Computed values

compound  symmetry  system  theory  calculated band gap [eV]
rhombohedral Pd$_2$Te$_3$  R$\bar{3}$m, rhombohedral  -  DFT-HSE06  0.00
ZnInAsTe  R3m  start: r²SCAN  GW (G₀W₀@r2SCAN)  1.11
orthorhombic AgZn$_2$GaO$_4$  Pmn2$_1$, orthorhombic  -  DFT-r2SCAN  0.84
tetragonal TlCu$_4$Te$_3$  P4/mmm, tetragonal  -  DFT-r2SCAN  0.00
orthorhombic Y$_3$AlO$_6$  Cmc2$_1$, orthorhombic  -  G0W0 with spin-orbit coupling  6.74
orthorhombic BaZn$_2$O$_3$  Cmc2$_1$, orthorhombic  -  r2SCAN+rVV10  2.39
monoclinic Bi$_2$OF$_4$  C2/c, monoclinic  -  DFT-HSE06  5.70
tetragonal PtSi$_{15}$C$_{16}$  I$\bar{4}$2m, tetragonal  -  DFT-HSE06  0.72